Simulation summary

- WMoS2Se2 (P-3m1), +1% uniaxial strain along [1-100]: PBE+D3(BJ) (remark: doubtful: the gap is so narrow that the bands may be inverted) electron effective mass m* 0.67 mₑ